DFT results

- amorphous Si3N4 with 4.3×10¹⁴ cm⁻² NH2 and 4.3×10¹⁴ cm⁻² NH, (diisopropylamino)silane adsorbed, 1.16 nm² cell: transition-state theory on HSE06-D3(BJ)//r²SCAN+rVV10 (remark: not checked against measurements; one patch of a glass that a learned potential made; the slab has a lower form) Arrhenius activation energy of molecular desorption at 250 °C 0.70 eV, log10 of the molecular desorption rate constant in s⁻¹ at 150 °C 9.4, log10 of the molecular desorption rate constant in s⁻¹ at 250 °C 11.0, log10 of the molecular desorption rate constant in s⁻¹ at 350 °C 12.1, log10 of the molecular desorption rate constant in s⁻¹ at 450 °C 12.8
- methylated amorphous SiO2 with 2.8 × 10¹⁴ Si-CH3/cm² and 1.4 × 10¹⁴ OH/cm² (SiOCH model), bis(ethylcyclopentadienyl)ruthenium adsorbed on a full inhibitor layer of butyltrihydroxysilane (bound by Si(nBu)(OH)3 → SiC4H11O3* + H*; 2.8 per nm²), 1.45 nm² cell: transition-state theory on rev-vdW-DF2//r²SCAN+rVV10 (remark: not checked against measurements; one patch of a glass that a learned potential made; the slab may have a lower form; with estimated vibrations) Arrhenius activation energy of molecular desorption at 250 °C 0.65 eV, log10 of the molecular desorption rate constant in s⁻¹ at 150 °C 10.5, log10 of the molecular desorption rate constant in s⁻¹ at 250 °C 12.0, log10 of the molecular desorption rate constant in s⁻¹ at 350 °C 13.0
- clean tungsten (110) surface, MoF6 adsorbed on a full inhibitor layer of acetylacetone (enol) (bound by Hacac → C5H7O2* + ½ H2; 2.7 per nm²), 1.48 nm² cell: transition-state theory on rev-vdW-DF2//r²SCAN+rVV10 (remark: not checked against measurements; each molecule is taken to wait as the bound ion; it binds more strongly between the inhibitors; the adsorbed precursor is ionized, so this holds only at about one per cell; with estimated vibrations) Arrhenius activation energy of molecular desorption at 400 °C 0.98 eV, log10 of the molecular desorption rate constant in s⁻¹ at 250 °C 5.8, log10 of the molecular desorption rate constant in s⁻¹ at 400 °C 8.0, log10 of the molecular desorption rate constant in s⁻¹ at 550 °C 9.3
- amorphous TiO2 with 4.1 OH per nm², tricarbonyl(trimethylenemethane)ruthenium adsorbed on a full inhibitor layer of acetylacetone (enol) (bound by Hacac + OH* → C5H7O2* + H2O; 2.0 per nm²), 1.46 nm² cell: transition-state theory on ωB97M-V//r²SCAN+rVV10 (remark: not checked against measurements; one patch of a glass that a learned potential made; with estimated vibrations) Arrhenius activation energy of molecular desorption at 250 °C 0.77 eV, log10 of the molecular desorption rate constant in s⁻¹ at 150 °C 8.4, log10 of the molecular desorption rate constant in s⁻¹ at 250 °C 10.1, log10 of the molecular desorption rate constant in s⁻¹ at 350 °C 11.3
- bare Ru(0001), pentakis(dimethylamido)tantalum adsorbed on a full inhibitor layer of aniline (bound by aniline → C6H6N* + ½ H2; 1.9 per nm²), less one molecule per cell,, 1.57 nm² cell: transition-state theory on optB88-vdW//r²SCAN+rVV10 (remark: not checked against measurements; with estimated vibrations) Arrhenius activation energy of molecular desorption at 250 °C 1.26 eV, log10 of the molecular desorption rate constant in s⁻¹ at 150 °C 4.6, log10 of the molecular desorption rate constant in s⁻¹ at 250 °C 7.5, log10 of the molecular desorption rate constant in s⁻¹ at 350 °C 9.4
- model native oxide of Cu: Cu2O(100), bridging OH coverage 5.6 per nm², tetrakis(dimethylamido)zirconium adsorbed, 1.43 nm² cell: transition-state theory on r²SCAN+rVV10 (remark: not checked against measurements; includes a rearrangement of the surface) Arrhenius activation energy of molecular desorption at 250 °C 1.69 eV, base-10 logarithm of the Arrhenius A factor for non-dissociative desorption in s⁻¹ at 250 °C 23.2, log10 of the molecular desorption rate constant in s⁻¹ at 150 °C 3.1, log10 of the molecular desorption rate constant in s⁻¹ at 250 °C 6.9, log10 of the molecular desorption rate constant in s⁻¹ at 350 °C 9.5, log10 of the molecular desorption rate constant in s⁻¹ at 450 °C 11.4
- bare (100) face of TiN, tricarbonyl(2,3-dimethylbutadiene)ruthenium adsorbed on a full inhibitor layer of acetic acid (bound by AcOH → C2H3O2* + ½ H2; 5.6 per nm²), less one molecule per cell,, 1.78 nm² cell: transition-state theory on rev-vdW-DF2//r²SCAN+rVV10 (remark: not checked against measurements; with estimated vibrations) Arrhenius activation energy of molecular desorption at 250 °C 0.94 eV, log10 of the molecular desorption rate constant in s⁻¹ at 150 °C 9.1, log10 of the molecular desorption rate constant in s⁻¹ at 250 °C 11.2, log10 of the molecular desorption rate constant in s⁻¹ at 350 °C 12.7
- amorphous HfO2 with 6.7 OH/nm², tricarbonyl(1,3-cyclohexadiene)ruthenium adsorbed, 1.19 nm² cell: transition-state theory on ωB97M-V//r²SCAN+rVV10 (remark: not checked against measurements; one patch of a glass that a learned potential made) Arrhenius activation energy of molecular desorption at 250 °C 1.02 eV, log10 of the molecular desorption rate constant in s⁻¹ at 150 °C 5.8, log10 of the molecular desorption rate constant in s⁻¹ at 250 °C 8.1, log10 of the molecular desorption rate constant in s⁻¹ at 350 °C 9.7, log10 of the molecular desorption rate constant in s⁻¹ at 450 °C 10.8
- clean molybdenum (110) surface, N,N-dimethylaniline adsorbed, 1.12 nm² cell: transition-state theory on optB88-vdW//r²SCAN+rVV10 (remark: not checked against measurements) Arrhenius activation energy of molecular desorption at 250 °C 3.06 eV, log10 of the molecular desorption rate constant in s⁻¹ at 150 °C -16.3, log10 of the molecular desorption rate constant in s⁻¹ at 250 °C -9.3, log10 of the molecular desorption rate constant in s⁻¹ at 350 °C -4.6, log10 of the molecular desorption rate constant in s⁻¹ at 450 °C -1.2
- amorphous Al2O3 with 7.2 OH/nm², MoOF4 adsorbed on a full inhibitor layer of aniline (bound by aniline + OH* → C6H6N* + H2O; 4.5 per nm²), less one molecule per cell,, 1.11 nm² cell: transition-state theory on r²SCAN+rVV10 (remark: not checked against measurements; one patch of a glass that a learned potential made; the adsorbed precursor has a lower state, perhaps behind a barrier; the slab has a lower form; with estimated vibrations) Arrhenius activation energy of molecular desorption at 400 °C 1.14 eV, base-10 logarithm of the Arrhenius A factor for non-dissociative desorption in s⁻¹ at 400 °C 18.0, log10 of the molecular desorption rate constant in s⁻¹ at 250 °C 7.1, log10 of the molecular desorption rate constant in s⁻¹ at 400 °C 9.5, log10 of the molecular desorption rate constant in s⁻¹ at 550 °C 11.1
- hydroxylated monoclinic ZrO2(-111), with 4.5 bridging OH per nm², HfCl4 adsorbed on a full inhibitor layer of acetylacetone (enol) (bound by Hacac + OH* → C5H7O2* + H2O; 3.0 per nm²), less one molecule per cell,, 1.33 nm² cell: transition-state theory on ωB97M-V//r²SCAN+rVV10 (remark: not checked against measurements; the reference layer relaxed to a lower form; with estimated vibrations) Arrhenius activation energy of molecular desorption at 250 °C 2.17 eV, log10 of the molecular desorption rate constant in s⁻¹ at 150 °C -8.6, log10 of the molecular desorption rate constant in s⁻¹ at 250 °C -3.7, log10 of the molecular desorption rate constant in s⁻¹ at 350 °C -0.3
- clean copper (111) surface, bis(cyclopentadienyl)dihydridomolybdenum adsorbed, 0.88 nm² cell: transition-state theory on optB88-vdW//r²SCAN+rVV10 (remark: not checked against measurements) Arrhenius activation energy of molecular desorption at 250 °C 1.18 eV, log10 of the molecular desorption rate constant in s⁻¹ at 150 °C 3.1, log10 of the molecular desorption rate constant in s⁻¹ at 250 °C 5.8, log10 of the molecular desorption rate constant in s⁻¹ at 350 °C 7.7, log10 of the molecular desorption rate constant in s⁻¹ at 450 °C 8.9
- amorphous MoO3 with 4.1 OH per nm² (a model of molybdenum's native oxide), Mo(CO)6 adsorbed, 1.46 nm² cell: transition-state theory on HSE06-D3(BJ)//r²SCAN+rVV10 (remark: not checked against measurements; one patch of a glass that a learned potential made) Arrhenius activation energy of molecular desorption at 250 °C 0.56 eV, log10 of the molecular desorption rate constant in s⁻¹ at 150 °C 10.2, log10 of the molecular desorption rate constant in s⁻¹ at 250 °C 11.5, log10 of the molecular desorption rate constant in s⁻¹ at 350 °C 12.4, log10 of the molecular desorption rate constant in s⁻¹ at 450 °C 13.0
- adsorbate-free (010) face of NiSi (Miller indices referred to the Pnma cell with b shortest), HfCl4 adsorbed, 1.13 nm² cell: transition-state theory on optB88-vdW//r²SCAN+rVV10 (remark: not checked against measurements; includes a rearrangement of the surface; the slab has a lower form) Arrhenius activation energy of molecular desorption at 250 °C 1.51 eV, log10 of the molecular desorption rate constant in s⁻¹ at 150 °C 0.1, log10 of the molecular desorption rate constant in s⁻¹ at 250 °C 3.5, log10 of the molecular desorption rate constant in s⁻¹ at 350 °C 5.9, log10 of the molecular desorption rate constant in s⁻¹ at 450 °C 7.5
- amorphous WO3 with 4.1 × 10¹⁴ OH/cm² (model of W native oxide), tetrakis(dimethylamido)hafnium adsorbed on a full inhibitor layer of bis(dimethylamino)dimethylsilane (bound by SiMe2(NMe2)2 + 2 H* → SiC4H13N* + C2H7N; 2.0 per nm²), less one molecule per cell,, 1.46 nm² cell: transition-state theory on rev-vdW-DF2//r²SCAN+rVV10 (remark: not checked against measurements; one patch of a glass that a learned potential made; with estimated vibrations) Arrhenius activation energy of molecular desorption at 250 °C 0.71 eV, log10 of the molecular desorption rate constant in s⁻¹ at 150 °C 10.6, log10 of the molecular desorption rate constant in s⁻¹ at 250 °C 12.2